Calculations on B27 titanium monosilicide with r²SCAN yield a product of λ and the phonons' mean square energy in r2SCAN, with any correction for spin-orbit coupling of 141 meV² and a logarithmic mean energy of the phonons that couple in r2SCAN, with any correction for spin-orbit coupling of 30.0 meV.

Calculations on Zr<sub>8</sub>C<sub>4</sub>N in R-3m with r²SCAN yield a product of λ and the phonons' mean square energy in r2SCAN, with any correction for spin-orbit coupling of 387 meV² and a logarithmic mean energy of the phonons that couple in r2SCAN, with any correction for spin-orbit coupling of 31.4 meV.

Calculations on Sc<sub>4</sub>As<sub>3</sub>Se in Cmmm with r²SCAN yield a product of λ and the phonons' mean square energy in r2SCAN, with any correction for spin-orbit coupling of 115 meV² and a logarithmic mean energy of the phonons that couple in r2SCAN, with any correction for spin-orbit coupling of 23.7 meV.

With r²SCAN, we obtain for Sc<sub>4</sub>BS<sub>3</sub> in Cmmm a product of λ and the phonons' mean square energy in r2SCAN, with any correction for spin-orbit coupling of 278 meV² and a logarithmic mean energy of the phonons that couple in r2SCAN, with any correction for spin-orbit coupling of 29.8 meV.

With r²SCAN, we obtain for ZrZnAl<sub>2</sub> in P4/mmm a product of λ and the phonons' mean square energy in r2SCAN, with any correction for spin-orbit coupling of 141 meV² and a logarithmic mean energy of the phonons that couple of 24.8 meV.

Calculations on Sc<sub>3</sub>PdGa<sub>3</sub> in C2/m with r²SCAN yield a product of λ and the phonons' mean square energy in r2SCAN, with any correction for spin-orbit coupling of 104 meV² and a logarithmic mean energy of the phonons that couple of 14.1 meV.

Calculations on YMo2Al4 in I4/mmm with r²SCAN yield a product of λ and the phonons' mean square energy in r2SCAN, with any correction for spin-orbit coupling of 182 meV², a logarithmic mean energy of the phonons that couple in r2SCAN, with any correction for spin-orbit coupling of 23.0 meV and a depairing current density without defects of 0.00 MA/cm².

Calculations on Cs3Ag7 in Cmmm with r²SCAN yield a product of λ and the phonons' mean square energy in r2SCAN, with any correction for spin-orbit coupling of 20 meV² and a logarithmic mean energy of the phonons that couple of 6.3 meV.

Calculations on Ti<sub>3</sub>InO in Cmcm with r²SCAN yield a product of λ and the phonons' mean square energy in r2SCAN, with any correction for spin-orbit coupling of 270 meV² and a logarithmic mean energy of the phonons that couple of 22.1 meV.

With Eliashberg theory (on r2SCAN's linear response, with PBEsol's spin-orbit correction), we obtain for AsTeSe<sub>4</sub> in C2/m a product of λ and the phonons' mean square energy in r2SCAN, with any correction for spin-orbit coupling of 81 meV² and a logarithmic mean energy of the phonons that couple in r2SCAN, with any correction for spin-orbit coupling of 8.7 meV.

With r²SCAN, we obtain for MgZr<sub>2</sub>Ga<sub>2</sub> in P4/mbm a product of λ and the phonons' mean square energy in r2SCAN, with any correction for spin-orbit coupling of 104 meV², a logarithmic mean energy of the phonons that couple in r2SCAN, with any correction for spin-orbit coupling of 16.0 meV and a depairing current density without defects of 0.00 MA/cm².

Calculations on BaCa<sub>6</sub>Mg<sub>6</sub> in Immm with r²SCAN yield a product of λ and the phonons' mean square energy in r2SCAN, with any correction for spin-orbit coupling of 76 meV², a logarithmic mean energy of the phonons that couple in r2SCAN, with any correction for spin-orbit coupling of 11.0 meV and a depairing current density without defects of 0.00 MA/cm².

With r²SCAN, we obtain for LiMg<sub>6</sub> in R-3 a product of λ and the phonons' mean square energy in r2SCAN, with any correction for spin-orbit coupling of 146 meV² and a logarithmic mean energy of the phonons that couple in r2SCAN, with any correction for spin-orbit coupling of 15.1 meV.

With r²SCAN, we obtain for NiPdGe in P4/nmm a product of λ and the phonons' mean square energy in r2SCAN, with any correction for spin-orbit coupling of 35 meV² and a logarithmic mean energy of the phonons that couple in r2SCAN, with any correction for spin-orbit coupling of 12.6 meV.

Calculations on In<sub>4</sub>Te<sub>2</sub>Se<sub>3</sub> in C2/m with Eliashberg theory (on r2SCAN's linear response, with PBEsol's spin-orbit correction) yield a product of λ and the phonons' mean square energy in r2SCAN, with any correction for spin-orbit coupling of 73 meV² and a logarithmic mean energy of the phonons that couple in r2SCAN, with any correction for spin-orbit coupling of 9.5 meV.

With r²SCAN, we obtain for Y2CuSe in Cmcm a product of λ and the phonons' mean square energy in r2SCAN, with any correction for spin-orbit coupling of 71 meV² and a logarithmic mean energy of the phonons that couple in r2SCAN, with any correction for spin-orbit coupling of 12.1 meV.

With Eliashberg theory (on r2SCAN's linear response, with PBEsol's spin-orbit correction), we obtain for HfMoN in P4/nmm a product of λ and the phonons' mean square energy in r2SCAN, with any correction for spin-orbit coupling of 459 meV² and a logarithmic mean energy of the phonons that couple of 26.0 meV.

Calculations on Sc<sub>2</sub>InS in P6<sub>3</sub>/mmc with r²SCAN yield a product of λ and the phonons' mean square energy in r2SCAN, with any correction for spin-orbit coupling of 147 meV² and a logarithmic mean energy of the phonons that couple in r2SCAN, with any correction for spin-orbit coupling of 14.0 meV.

Calculations on Ti3B4 in Immm with r²SCAN yield a product of λ and the phonons' mean square energy in r2SCAN, with any correction for spin-orbit coupling of 632 meV² and a logarithmic mean energy of the phonons that couple in r2SCAN, with any correction for spin-orbit coupling of 45.2 meV.

With r²SCAN, we obtain for alpha-elemental magnesium a product of λ and the phonons' mean square energy in r2SCAN, with any correction for spin-orbit coupling of 133 meV² and a logarithmic mean energy of the phonons that couple of 20.9 meV.

Calculations on Li<sub>3</sub>Ba<sub>2</sub>AgBi<sub>4</sub> in P-4m2 with Eliashberg theory (on r2SCAN's linear response, with PBEsol's spin-orbit correction) yield a product of λ and the phonons' mean square energy in r2SCAN, with any correction for spin-orbit coupling of 77 meV² and a logarithmic mean energy of the phonons that couple in r2SCAN, with any correction for spin-orbit coupling of 7.9 meV.